First-principles data

amorphous HfO2 with 6.7 OH per nm², Si3H8 adsorbed, 1.19 nm² cell by transition-state theory on HSE06-D3(BJ)//r2SCAN+rVV10 (remark: not checked against measurements; one patch of a glass that a learned potential made) => Arrhenius activation energy of molecular desorption at 250 °C 0.93 eV, log10 k_des (k_des in s⁻¹) for desorption of the intact molecule at 150 °C 6.0, log10 k_des (k_des in s⁻¹) for desorption of the intact molecule at 250 °C 8.1, log10 k_des (k_des in s⁻¹) for desorption of the intact molecule at 350 °C 9.5, log10 k_des (k_des in s⁻¹) for desorption of the intact molecule at 450 °C 10.5
bare W(110), HfCl4 adsorbed on a full inhibitor layer of benzoic acid (bound by PhCOOH → C7H5O2* + ½ H2; 2.0 per nm²), less one molecule per cell,, 1.48 nm² cell by transition-state theory on rev-vdW-DF2//r2SCAN+rVV10 (remark: not checked against measurements; with estimated vibrations) => Arrhenius activation energy of molecular desorption at 250 °C 3.08 eV, log10 k_des (k_des in s⁻¹) for desorption of the intact molecule at 150 °C -18.4, log10 k_des (k_des in s⁻¹) for desorption of the intact molecule at 250 °C -11.4, log10 k_des (k_des in s⁻¹) for desorption of the intact molecule at 350 °C -6.6